{"formula": "clean (1-102) facet of α-phase Al2O3", "case": "ordered monolayer of the thiol C18H38S (R-SH → RS* + H*, R = octadecyl, H* on a surface anion), 2.74 molecules/nm², 2 per cell", "xc": "r2SCAN+rVV10 on rev-vdW-DF2 geometries", "remark": "not checked against measurements", "reaction energy per molecule (from the uncoated surface and the gas, negative if favourable) [eV]": -2.90}
{"formula": "unmodified ZrO2(001) in the monoclinic phase", "case": "ordered monolayer of the carboxylic acid C5H10O2 (R-COOH → RCOO* + H*, R = butyl, H* on a surface anion), 2.48 molecules/nm², 2 per cell", "xc": "optB88-vdW on rev-vdW-DF2 geometries", "remark": "not checked against measurements; the surface may rebuild to a lower form; includes a rearrangement of the surface", "reaction energy per molecule (from the uncoated surface and the gas, negative if favourable) [eV]": -2.91}
{"formula": "adsorbate-free RuO2(110)", "case": "ordered monolayer of the amine C8H19N (R-NH2 → RNH2*, R = octyl), 3.4 molecules/nm², 2 per cell", "xc": "optB88-vdW on rev-vdW-DF2 geometries", "remark": "not checked against measurements; r2SCAN+rVV10's magnetism here may be an artefact; without spin, though the layer may be magnetic", "reaction energy per molecule (from the uncoated surface and the gas, negative if favourable) [eV]": -2.81}
{"formula": "bare SnO2(110) in the rutile structure", "case": "ordered monolayer of the thiol C6HF5S (R-SH → RS* + H*, R = pentafluorophenyl, H* on a surface anion), 1.86 molecules/nm², 2 per cell", "xc": "BEEF-vdW on rev-vdW-DF2 geometries", "remark": "not checked against measurements; sensitive to the slab's thickness", "reaction energy per molecule (from the uncoated surface and the gas, negative if favourable) [eV]": -1.96}